Computed values

compound  case  method  remark  result
decomposition of surface-bound CH$_{2}$C(C)OH to surface-bound CHC(C)OH and hydrogen adatom on Cu(111)  -  r2SCAN+rVV10//rev-vdW-DF2  not checked against measurements  energy of reaction with all species adsorbed separately 0.39 eV
surface reaction CH$_{3}$CO(a) → CH$_{3}$(a) + CO(a) over Ni-terminated Ni$_{2}$Si(100) (δ phase, axes b < a < c)  -  r2SCAN+rVV10//rev-vdW-DF2  not checked against measurements  energy of reaction with all species adsorbed separately -0.52 eV
a-Al$_{2}$O$_{3}$ slab with 7.2 surface OH per nm²  reaction GeCl4 → GeCl3* + Cl*, 1.11 nm² surface unit cell  HSE06-D3(BJ)//r2SCAN+rVV10  not checked against measurements; a product has no bond to the surface, and might desorb; one patch of a glass that a learned potential made; the slab has a lower form  energy change of reaction from isolated reactants to adsorbed products -1.19 eV
formation of Mo(NH$_{2}$)* and (CH$_{3}$)$_{3}$CNH$_{2}$* from Mo((CH$_{3}$)$_{3}$CNH$_{2}$)(NH$_{2}$)* on the Mo/N-terminated (001) facet of β-phase Mo$_{2}$N  -  rev-vdW-DF2  this method puts whole depositions too far uphill  energy of reaction with all species adsorbed separately 0.04 eV